Calculated properties

Calculations on the AuZr8 (001) surface (space group I4/mmm) (6.3 Å thin film) with HSE (remark: doubtful: it includes the strain energy of another functional's geometry) yield a surface energy of 1.55 J/m².
With GGA-PBEsol, we obtain for the Ru3Ca2O8 (110) surface (space group C2/m) (9.9 Å thin film) (remark: doubtful) a surface energy of 1.03 J/m².
Calculations on neutral interstitial H in ScKSe2 (space group R-3m) (28-atom host supercell) with HSE yield a computed widest gap near the Fermi level of 2.182 eV and a computed gap between filled and empty levels of 0.000 eV.
Calculations on the Ni4Pt7 (100) surface (space group P-1) (9.1 Å thin film) with GGA-PBEsol yield a magnetic moment of 0.45 μB per atom.
Calculations on a neutral Ge vacancy (next to 4 Ge) in Ge3Si2 (space group I41/amd) (30-atom cell) with HSE yield a computed gap between filled and empty levels of 0.000 eV.
With LAK, we obtain for the CaHOAt (010) surface (space group C2/m) (10.4 Å thin film) a computed band gap of 3.35 eV.
Calculations on a neutral Zr vacancy in Zr2VAl3 (space group R-3m) (24-atom cell, from the pure elements) with r²SCAN (remark: doubtful) yield a formation energy of 2.63 eV.
Calculations on AgAlSiTeSe3 (space group P1) with r²SCAN (remark: doubtful) yield a hole mass (harmonic mean over directions) of 1.123 m_e.
Calculations on the CdMgSTe (11-20) surface (space group R3m) (8.6 Å thin film) with r²SCAN yield an electron affinity of 3.60 eV.
With r²SCAN, we obtain for SnRh3 (space group P63/mmc) a density of states within about 0.4 eV of the Fermi level of 0.812 states/eV per atom.
With r2SCAN+D3(BJ), we obtain for the neutral As vacancy (site 1 of 3) in ordered In0.8Ga0.2As (space group I-4m2) (30-atom supercell, elemental reference states) a formation energy of 2.98 eV.
With rev-vdW-DF2, we obtain for a two-dimensional structure of Sb3Se4 (space group C2/m) (1 ML) (remark: doubtful: it relaxed to a cell whose proportions differ from the given one's by over 8%) a density of states within about 0.2 eV of the Fermi level of 0.361 states/eV per atom.
Calculations on a (110)-oriented film of AlAuTa2 (thickness ~8 Å, In replacing the outermost Al atoms) with SG4 yield a density of states within about 0.2 eV of the Fermi level of 0.724 states/eV per atom.
With GGA-PBEsol, we obtain for α-cristobalite GeO2 a formation energy of -1.70 eV per atom. Experiment gives GeO2 (phase not stated) a formation enthalpy of -580 kJ/mol (298 K).
With HSEsol, we obtain for the LiSeAsS (010) surface (space group Cm) (13.2 Å thin film) an electron affinity of 4.53 eV.
With TPSS, we obtain for neutral interstitial Li in WZ AlAs (As-rich environment, 48 atoms per supercell) (remark: doubtful: it includes the strain energy of another functional's geometry) a formation energy of 0.71 eV.
With r²SCAN, we obtain for substitutional Sb on the Ag site in delafossite InAgO2 (space group R-3m) (1 in every 7 substituted) a lattice constant a of 3.281 Å, a lattice constant c of 19.20 Å, a mean distance from the doped site to its 2 nearest neighbours of 2.192 Å and a change in volume per atom of 1.166 %.
With r²SCAN, we obtain for CdCs2GeS4 (space group I-4) an electron effective mass of 0.48 electron masses.
With GGA-PBEsol, we obtain for the (010) surface of Ti2TaMo6 (space group C2/m) (6.6 Å film) a surface energy of 3.07 J/m².
Calculations on ZnRhSr2 (space group R3m) with PBEsol+DMFT yield a largest lasting moment of a d shell in the paramagnet of 0.039 μB, a largest instantaneous moment of a d shell of 0.900 μB and a mass enhancement of the quasiparticles of 1.025.
Calculations on the (100) surface of BaMg3Ga2 (space group C2/m) (7.7 Å film) with MS1 yield a density of states within about 0.2 eV of the Fermi level of 0.567 states/eV per atom.
Calculations on the neutral Mo vacancy (site 1 of 5) in Mo14WTa (space group P4/mmm) (32-atom host supercell) with r²SCAN yield a mean outward shift of the defect site's first shell of neighbours of -0.005 Å and a largest shift of a host atom of 0.032 Å.
With r²SCAN, we obtain for the (11-20) surface of Cd3Zn2SeTe4 (space group R3m) (8.8 Å film) an ionization energy of 5.59 eV.
Calculations on Mg substituting for Ti in TiIr4Zn2Ga (space group P4/mmm) (1 in 4) with vdW-DF2 yield a substitution energy of 1.31 eV.
With r²SCAN, we obtain for Al substituting for Ni in ZrNiSi2 (space group Cmcm) (1 in 8) a density of states within about 0.4 eV of the Fermi level of 0.318 states/eV per atom.
With DSH, we obtain for substitutional Ca on the Rb site in RbTe (space group Pbam) (1 in every 16 substituted) a computed gap between filled and empty levels of 1.872 eV, a net spin moment of the cell of 1 μB and a largest spin moment on one atom of 0.180 μB.
With r2SCAN+rVV10, we obtain for substitutional Cr on the Mo site (next to 3 Se and 3 Te) in a sheet of MoTaSe3Te (1 in every 6 substituted) a net spin moment of the cell of 0.005 μB and a largest spin moment on one atom of 2.433 μB.
Calculations on the neutral O vacancy (site 1 of 3) in TaZrSr2O6 (space group P-1) (30-atom host supercell) with MS-B86bl yield a density of states within about 0.4 eV of the Fermi level of 0.270 states/eV per atom.
Calculations on the Pd2PtLa2 (100) surface (space group Immm) (12.4 Å thin film) with DFT-LDA yield a work function of 3.50 eV.
Calculations on Al3Ru (space group P42/mnm) with r²SCAN yield an onset of strong absorption (10 per μm) of 1.205 eV, a reflectance at 589 nm of 43.81 %, a refractive index at 193 nm of 1.527 and an extinction coefficient at 193 nm of 2.617.
Calculations on VPd5As (space group P4/mmm) with r²SCAN yield a lattice constant a of 3.948 Å and a lattice constant c of 6.962 Å.
With SOGGA, we obtain for the L12 Ru3Nb (311) surface (space group Pm-3m) (7.0 Å thin film) a density of states within about 0.2 eV of the Fermi level of 1.123 states/eV per atom.